DFT results

NaMgYI$_{6}$ (P312), lattice parameters set to NaMgBiI$_{6}$ values | PBEsol | bulk modulus 14 GPa